PBE0-D3(BJ)//ωB97X-D3(BJ) predicts that the gas-phase dissociative electron attachment e⁻ + SbH2(OMe) → SbH(OMe)⁻ + H (remark: not checked against measurements) has a thermochemical threshold energy at 0 K of 1.46 eV.
transition-state theory on rev-vdW-DF2//r2SCAN+rVV10 predicts that the reaction [C8H17S]* + Mo(CO)6 → [C8H17S]Mo(CO)5* + CO at a full inhibitor layer of 1-octanethiol (bound by OctSH → C8H17S* + ½ H2; 5.9 per nm²), less one molecule per cell, on clean Mo(110) surface (1.54 nm² cell, gas at 10 Pa) (remark: not checked against measurements; a structure isn't fully relaxed; from a constrained structure, not a true saddle; the final products' energy is unknown; the reference layer relaxed to a lower form; with estimated vibrations) has a log10 of the net rate per site in s⁻¹, ignoring competing reactions (150 °C) of -37.6, a log10 of the net rate per site in s⁻¹, ignoring competing reactions (250 °C) of -31.1 and a log10 of the net rate per site in s⁻¹, ignoring competing reactions (350 °C) of -26.7.
r2SCAN gives an O atom (neighbours Ga at 1.86 Å (which has 4 O), Zn at 2.00 Å (5 O), Zn at 2.09 Å (4 O), In at 2.11 Å (5 O); 3.54 Å from the defect) at interstitial H (charge -1; as H on metal; nearest metals Zn at 1.8 Å, In at 1.9 Å, Zn at 2.5 Å, In at 3.4 Å and Zn at 3.5 Å) in amorphous phase of InGaZnO4 (3 K/ps quench) (remark: not checked against measurements; a learned potential made the glass; usually not the lowest form at this charge; includes a lasting rearrangement of the glass; without the cell's charged background, about 0.2 eV higher per unit of positive charge; with the core hole its sign may differ) an initial-state O 1s binding-energy shift (relative to its element's mean in the defect-free film) of 0.64 eV and an initial-state O 1s binding-energy shift (relative to the same atom without the defect) of 0.53 eV.
LAK on r2SCAN geometries predicts that an In atom (bonded to 5 O at 2.06 to 2.43 Å) in amorphous mixed oxide of indium, gallium and zinc in the atomic proportions 2:1:1 (defect-free, quenched sample 3) (remark: such values missed their lab check, which had only other elements; a learned potential made the glass) has a quadrupole coupling C_Q of ¹¹⁵In of 227 MHz.
r2SCAN gives one N atom replacing one O atom in amorphous Ga-Zn oxide (Ga:Zn atomic ratio 2:1) (at an O site originally bonded to Ga at 1.84 Å, Ga at 1.88 Å, Zn at 1.96 Å, Fermi level at the conduction band minimum, against ½N2 and ½O2) (remark: a learned potential made the glass; not checked against measurements, and a related check on crystals missed; one site in one model) a formation energy (charge +1) of 6.17 eV and a formation energy (charge -1) of 3.36 eV.
r2SCAN+rVV10 gives the reaction PH3(g) → PH2* + H* (dissociative adsorption) at the two atoms of one dimer (bare Si and bare Si) on clean Si(001)-(2×1) surface with a nearby Sb atom in the nearest equivalent top site without a bond to the reaction site (2.36 nm² cell) (remark: the adsorbed state is at another site) a zero-point correction to the activation barrier (from the adsorbed state) of -0.09 eV and a zero-point correction to the adsorption energy before reaction of 0.09 eV.
optB88-vdW//rev-vdW-DF2 predicts that the reaction SiI3* → SiI2* + I* on Ni/Si-terminated NiSi(111) (remark: not checked against measurements; the surface itself rearranges; a bond is so stretched that an adsorbate may be little more than its pieces) has a reaction energy (each species adsorbed separately) of -0.71 eV.
r2SCAN predicts that an oxygen divacancy (V_O–V_O) in bixbyite In2O3 (Ia-3, #206) (charge +2, atom: In with 4 O at 2.22 to 2.29 Å, 2.0 Å from the defect) (remark: the vacancy's electrons may be shared out unevenly) has a Bader charge of In (ground state) of 0.94 e and a change in the Bader charge of In (from the perfect crystal) of -0.99 e.
r2SCAN predicts that a Zn atom (bonded to 4 O; 3.95 Å from the defect) at an O vacancy (charge 0; the missing O was bonded to 2 Ga and 1 Zn; nearest metals Ga at 1.3 Å, Ga at 1.7 Å, Zn at 2.3 Å, Ga at 3.1 Å and Zn at 3.1 Å) in amorphous mixed oxide of indium, gallium and zinc in the atomic proportions 1:3:6 (remark: not checked against measurements; a learned potential made the glass; with the core hole its sign may differ) has an initial-state Zn 1s binding-energy shift (relative to its element's mean in the defect-free film) of -0.17 eV and an initial-state Zn 1s binding-energy shift (relative to the same atom without the defect) of -0.07 eV.
LC-ωPBE-D3(BJ)/SMD//B3LYP-D4 predicts that the aqueous cleavage of the Si-O bond of Si(OH)-O at a bridgehead of the cage Si(OSiH2O)3SiH (a cluster model of SiO2) by water (3 further explicit waters, in pure water, associative path) (remark: this method missed its lab check) has a Gibbs energy barrier at 25 °C (largest rise from the reactants or any minimum reached first) of 90.1 kJ/mol and a log10 of the Eyring rate per bond in s⁻¹ (25 °C, in pure water) of -3.0.
B2GP-PLYP-D3(BJ)//ωB97X-D3(BJ) gives the gas-phase ion-pair formation e⁻ + SiBr(OMe) → Si(OMe)⁺ + Br⁻ + e⁻ (remark: not checked against measurements) a thermochemical threshold energy at 0 K of 6.83 eV.
r2SCAN on r2SCAN+rVV10 geometries predicts that a surface Ir atom (bonded to H and 9 Ir; 1.2 Å below the adsorbate-free surface's top heavy atom; one of 2 alike) beside intact adsorbed Ta(NMe2)5 on Ir(111), with a quarter layer of O in fcc hollows (2×2) (coverage 0.98 per nm²) (remark: at best metastable, as a reacted form is lower) has a Bader charge of Ir (ground state) of -0.04 e and a Bader charge of Ir (with the core hole, counting its charge) of -0.20 e.